First-principles data

r²SCAN predicts that Ag₄Ga₅Al (P2/m, #10) has an unscreened Drude plasma energy of 7.74 eV, a lowest bare plasma energy over all polarisations of 5.67 eV, an energy of the lowest plasmon mode of 12.53 eV, a plasmonic figure of merit −ε′/ε″ at 633 nm of 1.1, an opaque-surface solar absorptance α_sol of 18 % and a visible light transmittance of a 10 nm film of 17 %. r²SCAN predicts that AgAu₃Sn₂ (Cmcm, #63) has an Ag 4d partial density of states at the Fermi level per eV per Ag atom of 0.037, an Au 5d partial density of states at the Fermi level per eV per Au atom of 0.093, a Sn 5s partial density of states at the Fermi level per eV per Sn atom of 0.071 and a Sn 5p partial density of states at the Fermi level per eV per Sn atom of 0.54. r²SCAN predicts that Cu3B6O12·H2O (Fdd2) has a μ_0M of 0.12 T. r2SCAN + SOC predicts that Ba2S3 (Cm) has a valence-band spin-splitting energy of 0.00 meV, a valence-band spin-splitting coefficient α of 0.05 eV Å and a conduction band spin-splitting energy of 12 meV. r2SCAN+U predicts that CaLaCoFeO₆ (Pc, #7) has a band gap pressure coefficient of 14.0 meV/GPa, a computed band gap volume deformation potential of -2.48 eV, a logarithmic volume derivative of the magnetic moment of 0.39 and a B of 178 GPa. r²SCAN gives Zr4CoGe (P4/mcc) a Drude plasma frequency of 2.44 eV, a v_F,rms of 2.19 ×10⁵ m/s, an interconnect figure of merit ρλ of 21.1 ×10⁻¹⁶ Ω m², a minimum plasma frequency of 2.16 eV, a largest principal plasma frequency of 2.92 eV and an electrical resistivity times electron mean free path (ρ·λ) for transport along the best axis of 16.2 ×10⁻¹⁶ Ω m². r2SCAN+rVV10 gives C₂₄H₃₂CuN₈O₄S₂ (P1̄, #2) a band gap pressure coefficient of 55.5 meV/GPa, a computed band gap volume deformation potential of -0.87 eV, a computed slope of the minimum direct gap vs. ln(V/V_0) of -0.56 eV and a B of 15.6 GPa. r²SCAN gives K2Zr(IO3)6 (R-3) an energy above hull (E_hull) of 0.0 meV atom⁻¹, an E_coh per atom of 3.40 eV per atom, a crystal density of 4.65 g/cc and a SOC-corrected formation energy of -0.937 eV per atom. r2SCAN+rVV10 gives CdAlI₄ (P1̄, #2) a mean net atomic charge of Cd from Bader analysis of 0.53 e, a mean net atomic charge of Al from Bader analysis of 2.19 e and a mean net atomic charge of I from Bader analysis of -0.68 e. r2SCAN+rVV10 gives K₂NaCu₂Br₆ (C2/m, #12) a formation energy of -1.17 eV per atom. r²SCAN predicts that Sr2MnZrS5 (Cmc21) has a total magnetic moment per atom of 0.00 μ_B/atom. r²SCAN predicts that Ba₂Ag₃In₄Al (P4̄m2, #115) has a cell volume per atom of 26.8 Å³ per atom. r²SCAN gives BaSrPd₂Tl₄ (Amm2, #38) a Ba 5p electron count per atom (filled states) of 5.9, a barium 5p band centre (filled states only, Fermi level at zero) of -14.08 eV, a Pd 4d electron count per atom (filled states) of 9.4, a palladium 4d band centre (filled states only, Fermi level at zero) of -2.82 eV, a Tl 6s electron count per atom (filled states) of 1.5 and a thallium 6s band centre (filled states only, Fermi level at zero) of -6.52 eV. r2SCAN+rVV10 gives SrB₂Se₄ (R3̄, #148) a C11 of 74.2 GPa, a C12 of 34.9 GPa, a C13 of 12.0 GPa, a C33 of 27.8 GPa, a C44 of 3.5 GPa and a C14 of -1.9 GPa. r²SCAN predicts that Hf₂ZrIr (Cmcm, #63) has a Fermi-level density of states of 1.23 per eV per atom. r²SCAN predicts that Zr₂Ti₃Al (P6̄2c, #190) has a C11 of 157 GPa, a C12 of 72.6 GPa, a C13 of 72.6 GPa, a C33 of 206 GPa and a C44 of 66.7 GPa. r²SCAN predicts that Y₄C₂TeSe (P6̄m2, #187) has a distance between the nearest yttrium and carbon atoms of 2.56 Å, a distance between the nearest yttrium and selenium atoms of 2.95 Å and a distance between the nearest yttrium and tellurium atoms of 3.11 Å. r²SCAN predicts that CsGd2Cu3S5 (Cmcm) has an average QTAIM atomic volume of Cs of 33.1 Å³, an average QTAIM atomic volume of Gd of 16.1 Å³, an average QTAIM atomic volume of Cu of 14.3 Å³ and an average QTAIM atomic volume of S of 26.0 Å³. r²SCAN gives LaWN₃ (Amm2, #38) a mean net atomic charge of La from Bader analysis of 2.01 e, a mean net atomic charge of W from Bader analysis of 2.58 e and a mean net atomic charge of N from Bader analysis of -1.53 e. r²SCAN gives Ag₂InGa₂ (C2/m, #12) a Drude plasma frequency of 7.10 eV, a v_F,rms of 11.2 ×10⁵ m/s, an interconnect figure of merit ρλ of 11.5 ×10⁻¹⁶ Ω m², a minimum plasma frequency of 5.94 eV, a largest principal plasma frequency of 8.12 eV and an electrical resistivity times electron mean free path (ρ·λ) for transport along the best axis of 8.93 ×10⁻¹⁶ Ω m². r²SCAN predicts that Rh₃GeBi₂ (Cmc2₁, #36) has an interband ε_2 at 0.5 eV of 81, an interband ε_2 at 0.75 eV of 51, an interband ε_2 at 1 eV of 34, an interband ε_2 at 1.25 eV of 31, an interband ε_2 at 1.5 eV of 27 and an interband ε_2 at 2 eV of 19. r2SCAN+rVV10 predicts that Na₂Li₂TiSe₄ (I4̄2m, #121) has an ab-plane effective electron mass of 1.9 mₑ and an electron effective mass along c of 14 mₑ. r²SCAN predicts that La₃Pt₈Au (R3m, #160) has a nearest-neighbour Pt–Pt distance of 2.71 Å, a distance between the nearest lanthanum and platinum atoms of 3.05 Å and a distance between the nearest platinum and gold atoms of 3.08 Å. r²SCAN gives HfZr₂Fe₃ (P4/mmm, #123) a Hf 5d electron count per atom (filled states) of 3.1, a hafnium 5d band centre (filled states only, Fermi level at zero) of -2.20 eV, a Zr 4d electron count per atom (filled states) of 3.2, a zirconium 4d band centre (filled states only, Fermi level at zero) of -2.12 eV, a Fe 3d electron count per atom (filled states) of 6.9 and an iron 3d band centre (filled states only, Fermi level at zero) of -1.52 eV. r2SCAN+rVV10 gives C3N (Cmmm) an interband ε_2 at 3 eV of 2.7 and an interband ε_2 at 5 eV of 2.0. r²SCAN gives YNiZn11 (C2/m) a Drude plasma frequency of 5.04 eV, a v_F,rms of 6.18 ×10⁵ m/s, an interconnect figure of merit ρλ of 13.0 ×10⁻¹⁶ Ω m², a minimum plasma frequency of 4.66 eV, a largest principal plasma frequency of 5.58 eV and an electrical resistivity times electron mean free path (ρ·λ) for transport along the best axis of 11.6 ×10⁻¹⁶ Ω m². HSE06 gives NaSr₂YF₈ (I4̄m2, #119) a computed E_g (direct) of 9.01 eV and a computed SOC-corrected band gap of 8.98 eV. r²SCAN gives NaBa₄Al₂B₈O₁₈Cl₃ (P4₂nm, #102) a Ba 5p electron count per atom (filled states) of 6.0, a Ba 5p-band center vs. VBM (occupied states) of -10.61 eV, an Al 3p electron count per atom (filled states) of 0.7, an Al 3p-band center vs. VBM (occupied states) of -4.13 eV, a B 2p electron count per atom (filled states) of 1.1 and a B 2p-band center vs. VBM (occupied states) of -5.27 eV. r2SCAN+rVV10 gives C₁₈H₂₂CoN₄O₁₆ (P1̄, #2) a C 2p electron count per atom (filled states) of 2.5, a C 2p-band center vs. VBM (occupied states) of -6.41 eV, an O 2p electron count per atom (filled states) of 4.5 and an O 2p-band center vs. VBM (occupied states) of -5.12 eV. r²SCAN gives YPd₃Ga₂ (P6/mmm, #191) an interband ε_2 at 0.5 eV of 34, an interband ε_2 at 0.75 eV of 30, an interband ε_2 at 1 eV of 29, an interband ε_2 at 1.25 eV of 23, an interband ε_2 at 1.5 eV of 16 and an interband ε_2 at 2 eV of 11. r²SCAN gives Ti₂CdC MAX phase a σ_abs/V for a small spherical nanoparticle in water at λ = 400–700 nm of 16 μm²/μm³ and a σ_abs/V for a small spherical nanoparticle in water at λ = 700–1350 nm of 6.9 μm²/μm³. r2SCAN+U gives NiPd(BO₃)₂ (R3̄, #148) a C11 of 391 GPa, a C12 of 129 GPa, a C13 of 111 GPa, a C33 of 220 GPa, a C44 of 86.6 GPa and a C14 of 33.5 GPa.